Computed values

An O atom (bonded to 2 In and 2 Zn; to 1 In and 2 Zn without the defect; 1.82 Å from the defect) at an O vacancy holding two H (charge +2; as one H on metal and a hydroxyl; the missing O was bonded to 1 In, 1 Ga and 2 Zn; nearest metals Ga at 1.8 Å, Zn at 2.1 Å, In at 2.3 Å, Zn at 2.5 Å and Zn at 3.3 Å) in melt-quenched amorphous InGaZnO4 (quench rate 270 K/ps) was studied in LAK on r2SCAN geometries (remark: such values missed their lab check; a learned potential made the glass; the sign means little, as η is near 1), where its ¹⁷O quadrupolar coupling constant C_Q equals -2.17 MHz.

Within LAK on r2SCAN geometries, an O atom (bonded to 4 In; 3.66 Å from the defect) at interstitial H (charge -1; as a hydroxyl; nearest metals Zn at 2.0 Å, In at 2.4 Å, In at 2.7 Å, In at 2.7 Å and In at 3.0 Å) in amorphous indium zinc oxide with an atomic In:Zn ratio of 1:1 (remark: such values missed their lab check; a learned potential made the glass; metals trap two of the electrons, and in HSE06 such forms are almost never as stable as charge +1) is found to have a ¹⁷O quadrupolar coupling constant C_Q of 2.25 MHz.

An O atom (bonded to 1 In, 1 Ga and 2 Zn; 3.21 Å from the defect) at interstitial H (charge -1; as a hydroxyl; nearest metals Ga at 2.4 Å, In at 2.5 Å, Ga at 2.8 Å, Ga at 2.9 Å and In at 3.0 Å) in In-Ga-Zn oxide (amorphous, 1:2:1 metal atomic ratio) was studied in HSE06 on r2SCAN geometries (remark: such values missed their lab check; a learned potential made the glass; it may ionize in a larger cell; metals trap two of the electrons, and in HSE06 such forms are almost never as stable as charge +1; includes a lasting rearrangement of the glass), where its ¹⁷O quadrupolar coupling constant C_Q equals 2.39 MHz.

Within DFT (r2SCAN), an O atom (bonded to 3 Ga; 3.75 Å from the defect) at an O vacancy holding two H (charge 0; as two H on metals; the missing O was bonded to 2 Ga and 1 Zn; nearest metals Ga at 1.7 Å, Zn at 2.0 Å, Ga at 2.0 Å, Ga at 3.1 Å and In at 3.4 Å) in amorphous In-Ga-Zn oxide (In:Ga:Zn = 1:3:2) (remark: such values missed their lab check; a learned potential made the glass) is found to have a ¹⁷O quadrupolar coupling constant C_Q of 6.49 MHz and a quadrupole asymmetry parameter η of 0.54.

An O atom (bonded to 2 In and 2 Zn; 3.66 Å from the defect) at interstitial H (charge +1; as a hydroxyl; nearest metals In at 2.5 Å, Zn at 2.5 Å, In at 2.7 Å, In at 2.7 Å and Zn at 2.7 Å) in amorphous In-Ga-Zn oxide (In:Ga:Zn = 1:1:2) was studied in HSE06 on r2SCAN geometries (remark: such values missed their lab check; a learned potential made the glass), where its ¹⁷O quadrupolar coupling constant C_Q equals 2.42 MHz.

Within LAK on r2SCAN geometries, an O atom (bonded to 4 Zn; 3.24 Å from the defect) at an O vacancy holding two H (charge +2; as one H on metal and a hydroxyl; the missing O was bonded to 1 Ga and 3 Zn; nearest metals Ga at 1.8 Å, Zn at 2.1 Å, Zn at 2.3 Å, Zn at 2.8 Å and Zn at 3.3 Å) in In-Ga-Zn oxide (amorphous, 1:3:6 metal atomic ratio) (remark: such values missed their lab check; a learned potential made the glass; the structure isn't a minimum in HSE06) is found to have a ¹⁷O quadrupolar coupling constant C_Q of -2.28 MHz.

An O atom (bonded to 2 Ga and 1 Zn at 1.89 to 1.90 Å) in amorphous gallium zinc oxide with an atomic Ga:Zn ratio of 5:1 (defect-free, quenched sample 2) was studied in DFT (r2SCAN) (remark: such values missed their lab check; a learned potential made the glass), where its ¹⁷O quadrupolar coupling constant C_Q equals 4.69 MHz and its quadrupole asymmetry parameter η equals 0.14.

An O atom (bonded to 3 Ga; 3.39 Å from the defect) at an O vacancy holding one H (charge -1; as H on metal; the missing O was bonded to 4 Ga; nearest metals Ga at 1.2 Å, Ga at 1.5 Å, Ga at 3.2 Å, Ga at 3.4 Å and Ga at 3.4 Å) in amorphous form of Ga2O3 was studied in HSE06 on r2SCAN geometries (remark: such values missed their lab check; a learned potential made the glass; metals trap two of the electrons, and in HSE06 such forms are almost never as stable as charge +1), where its ¹⁷O quadrupolar coupling constant C_Q equals 5.01 MHz.

An O atom (bonded to 2 In and 2 Zn; 3.70 Å from the defect) at interstitial H (charge +1; as a hydroxyl; nearest metals Zn at 2.3 Å, Zn at 2.3 Å, Zn at 2.7 Å, Zn at 2.7 Å and Ga at 2.8 Å) in In-Ga-Zn oxide (amorphous, 2:1:3 metal atomic ratio) was studied in LAK on r2SCAN geometries (remark: such values missed their lab check; a learned potential made the glass), where its ¹⁷O quadrupolar coupling constant C_Q equals 1.77 MHz.

An O atom (bonded to 1 Ga and 3 Zn; to 1 Ga and 2 Zn without the defect; 3.95 Å from the defect) at interstitial H (charge -1; as a hydroxyl; nearest metals Zn at 2.4 Å, Zn at 2.5 Å, Zn at 2.5 Å, Ga at 2.7 Å and In at 2.8 Å) in amorphous In-Ga-Zn oxide (In:Ga:Zn = 5:1:6) was studied in DFT (r2SCAN) (remark: such values missed their lab check; a learned potential made the glass; it may ionize in a larger cell; metals trap two of the electrons, and in HSE06 such forms are almost never as stable as charge +1; includes a lasting rearrangement of the glass; the sign means little, as η is near 1), where its ¹⁷O quadrupolar coupling constant C_Q equals -1.63 MHz and its quadrupole asymmetry parameter η equals 0.97.

An O atom (bonded to 2 In and 1 Ga; 2.73 Å from the defect) at interstitial H (charge -1; as H on metal; nearest metals In at 1.8 Å, Ga at 2.1 Å, In at 2.3 Å, Ga at 3.3 Å and In at 3.4 Å) in amorphous In-Ga oxide (In:Ga = 1:1) was studied in HSE06 on r2SCAN geometries (remark: such values missed their lab check; a learned potential made the glass; usually not the lowest form at this charge), where its ¹⁷O quadrupolar coupling constant C_Q equals 5.70 MHz.

Within HSE06 on r2SCAN geometries, an O atom (bonded to 2 In, 1 Ga and 1 Zn at 1.92 to 2.29 Å) in In-Ga-Zn oxide (amorphous, 4:2:3 metal atomic ratio) (defect-free, quenched sample 5) (remark: such values missed their lab check; a learned potential made the glass) is found to have a ¹⁷O quadrupolar coupling constant C_Q of 3.86 MHz.

An O atom (bonded to 3 In and 1 Zn; 3.22 Å from the defect) at interstitial H (charge -1; as a hydroxyl; nearest metals In at 2.7 Å, In at 2.8 Å, In at 2.9 Å, Ga at 2.9 Å and Ga at 2.9 Å) in amorphous In-Ga-Zn oxide (In:Ga:Zn = 2:1:1) was studied in LAK on r2SCAN geometries (remark: such values missed their lab check; a learned potential made the glass; metals trap two of the electrons, and in HSE06 such forms are almost never as stable as charge +1; includes a lasting rearrangement of the glass), where its ¹⁷O quadrupolar coupling constant C_Q equals 1.36 MHz.

Within HSE06 on r2SCAN geometries, an O atom (bonded to 1 In, 1 Ga and 1 Zn at 1.84 to 2.01 Å) in amorphous In-Ga-Zn oxide (In:Ga:Zn = 1:4:1) (defect-free, quenched sample 1) (remark: such values missed their lab check; a learned potential made the glass) is found to have a ¹⁷O quadrupolar coupling constant C_Q of 5.61 MHz.

Within LAK on r2SCAN geometries, an O atom (bonded to 3 In and 1 Ga; 3.07 Å from the defect) at interstitial H (charge -1; as a hydroxyl; nearest metals In at 2.6 Å, In at 2.6 Å, In at 2.7 Å, Ga at 2.8 Å and Ga at 2.9 Å) in amorphous indium gallium oxide with an atomic In:Ga ratio of 3:1 (remark: such values missed their lab check; a learned potential made the glass; it may ionize in a larger cell; metals trap two of the electrons, and in HSE06 such forms are almost never as stable as charge +1) is found to have a ¹⁷O quadrupolar coupling constant C_Q of -2.43 MHz.

Within HSE06 on r2SCAN geometries, an O atom (bonded to 4 In at 2.14 to 2.31 Å) in In-Ga-Zn oxide (amorphous, 3:1:2 metal atomic ratio) (defect-free, quenched sample 1) (remark: such values missed their lab check; a learned potential made the glass; the sign means little, as η is near 1) is found to have a ¹⁷O quadrupolar coupling constant C_Q of 2.53 MHz.